First-principles data

At the PBEsol level, F at the Σ7 (321)[-111] symmetric tilt grain boundary in bcc Mo (one solute atom per 0.93 nm²) (remark: the same calculation in r2SCAN missed its lab check) shows a segregation energy from a substitutional site in bulk Mo (negative if bound) (most stable site) of -2.57 eV.